Calculations on Sr4PbSe5 in I4/m with r2SCAN+rVV10 yield an effective mass of holes in the a–b plane of 13 m_e and a hole effective mass along the c axis of 0.14 m_e.

With r2SCAN, we obtain for TlCuO in I-4m2 an effective mass of holes in the a–b plane of 1.6 m_e and a hole effective mass along the c axis of 3.7 m_e.

With r2SCAN, we obtain for BaZn(BO3)F in P-6 an effective mass of holes in the a–b plane of 2.0 m_e and a hole effective mass along the c axis of 7.8 m_e.

Calculations on Ba2InAlSe5 in Cmc21 with r2SCAN+rVV10 yield a hole eff. mass (a direction) of 0.70 m_e, a hole effective mass along the c axis of 2.6 m_e and a m*_h,b of 3.2 m_e.

With r2SCAN, we obtain for TlSrInF6 in Imma a hole eff. mass (a direction) of 2.3 m_e, a hole effective mass along the c axis of 6.4 m_e and a m*_h,b of 10 m_e.

Calculations on layered perovskite LiLaTiO4 with r2SCAN yield an effective mass of holes in the a–b plane of 4.0 m_e and a hole effective mass along the c axis of 32 m_e.

Calculations on MoNF3 in P-1 with r2SCAN+rVV10 yield a hole mass along an axis tilted 3° from [1−1−1] of 2.5 m_e and a hole mass along an axis tilted 10° from [11−1] of 3.9 m_e.

With r2SCAN+rVV10, we obtain for SrYb2SbBr3 in P4/mmm an effective mass of holes in the a–b plane of 3.8 m_e and a hole effective mass along the c axis of 16 m_e.

With r2SCAN+rVV10, we obtain for CaLaAgTe2Se in Cmcm a hole effective mass along the c axis of 0.48 m_e, a hole eff. mass (a direction) of 0.74 m_e and a m*_h,b of 1.1 m_e.

Calculations on Ra5SrO6 in C2/m with r2SCAN yield a hole effective mass along [10−1] of 0.40 m_e, a hole effective mass along [101] of 4.3 m_e and a m*_h,b of 6.0 m_e.

Calculations on KTmMgBr6 in P-31c with r2SCAN+rVV10 yield an effective mass of holes in the a–b plane of 6.8 m_e and a hole effective mass along the c axis of 2.5 m_e.

With r2SCAN+rVV10, we obtain for Ba2CaBi2 in Ibam a m*_h,b of 0.23 m_e, a hole effective mass along the c axis of 0.29 m_e and a hole eff. mass (a direction) of 2.2 m_e.

Calculations on RbCuRuCl6 in C2 with r2SCAN+rVV10 yield a hole effective mass m_h* at 2° from [100] of 3.7 m_e, a m*_h,b of 12 m_e and a hole effective mass at 2° from the c* axis of 41 m_e.

Calculations on C12H6N18ORb2 in C2/c with r2SCAN+rVV10 yield a m*_h,b of 9.7 m_e.

Calculations on Cs2Sn3Sb2S10 in P21/c with r2SCAN+rVV10 yield a hole mass along an axis tilted 4° from [10−1] of 5.8 m_e, a m*_h,b of 8.5 m_e and a hole effective mass at 26° from the a* axis of 9.1 m_e.

With r2SCAN+U, we obtain for In2UCl6 in P21/c a hole eff. mass (a direction) of 10 m_e, a m_h* (⊥ ab plane) of 42 m_e and a m*_h,b of 43 m_e.